- SrMgPdZn2 (Imm2): r2SCAN meta-GGA imaginary part of the interband dielectric function at 0.5 eV 94, imaginary part of the interband dielectric function at 0.75 eV 66, imaginary part of the interband dielectric function at 1 eV 43, imaginary part of the interband dielectric function at 1.25 eV 28, imaginary part of the interband dielectric function at 1.5 eV 22, imaginary part of the interband dielectric function at 2 eV 9.6
- ZnZrHf2N (No. 63): r2SCAN meta-GGA imaginary part of the interband dielectric function at 3 eV 11, imaginary part of the interband dielectric function at 5 eV 7.4
- Sc3PS2 (P-3m1): r2SCAN meta-GGA imaginary part of the interband dielectric function at 0.5 eV 2.8, imaginary part of the interband dielectric function at 0.75 eV 1.4, imaginary part of the interband dielectric function at 1 eV 1.1, imaginary part of the interband dielectric function at 1.25 eV 0.98, imaginary part of the interband dielectric function at 1.5 eV 1.1, imaginary part of the interband dielectric function at 2 eV 2.0
- Ag2Pd8Y (No. 12): r2SCAN meta-GGA imaginary part of the interband dielectric function at 3 eV 12, imaginary part of the interband dielectric function at 5 eV 5.6
- Pd4YLaGe2 (No. 187): r2SCAN meta-GGA imaginary part of the interband dielectric function at 3 eV 8.8, imaginary part of the interband dielectric function at 5 eV 8.4
- SnMoW (No. 139): r2SCAN meta-GGA imaginary part of the interband dielectric function at 3 eV 28, imaginary part of the interband dielectric function at 5 eV 17
- Rh5NiHf2 (No. 55): r2SCAN meta-GGA imaginary part of the interband dielectric function at 3 eV 24, imaginary part of the interband dielectric function at 5 eV 10
- Ca3Ni4Si4 (I-43m): r2SCAN meta-GGA imaginary part of the interband dielectric function at 3 eV 9.8, imaginary part of the interband dielectric function at 5 eV 8.0